Simulation summary

a Si dangling bond (backed by three Si) near the interface of HfSiO4 on Si(001), 0.6 Å into the Si from interface 1, the upper (001) face of Si against HfSiO4, total charge 0, reaction: Si• + HCl → Si-Cl + H by RPBE (remark: one path at one site in one model; not checked against measurements) → reaction energy for infinitely separated reactants and products 1.69 eV